First-principles data

According to r²SCAN+U, Mg1 O10 P2 Ti2 [No. 14] has a κL along a at 300 K (BTE, r2SCAN+U) of 5.93 W/(m K), a lattice thermal conductivity along the b axis at 300 K (BTE, r2SCAN+U) of 5.41 W/(m K), a c-axis lattice thermal conductivity at 300 K from the Boltzmann transport equation with r2SCAN+U of 5.52 W/(m K), a phonon thermal conductivity κph in the direction where it is highest, from the Boltzmann equation with r2SCAN+U at 300 K of 6.48 W/(m K), a phonon mean free path at 50% cumulative lattice thermal conductivity at 300 K (BTE, r2SCAN+U) of 29.5 nm and an orientation-averaged κph at 300 K with all elements monoisotopic (Boltzmann transport, r2SCAN with a Hubbard U correction) of 5.79 W/(m K).
At the r²SCAN+U level, the manganese indium fluoride MnIn2F6 [No. 2] (remark: without scattering by spins) shows a κL along a at 300 K (BTE, r2SCAN+U) of 1.52 W/(m K), a lattice thermal conductivity along the b axis at 300 K (BTE, r2SCAN+U) of 1.85 W/(m K), a c-axis lattice thermal conductivity at 300 K from the Boltzmann transport equation with r2SCAN+U of 1.98 W/(m K), a phonon thermal conductivity κph in the direction where it is highest, from the Boltzmann equation with r2SCAN+U at 300 K of 2.14 W/(m K) and an orientation-averaged κph at 300 K with all elements monoisotopic (Boltzmann transport, r2SCAN with a Hubbard U correction) of 1.78 W/(m K).